r2SCAN gives NaPtVO5 (C2/c) a ΔHf of -1.73 eV per atom.

HSE06 predicts that LiAgPuO4 (Imma) has a theoretical band-gap energy of 1.78 eV.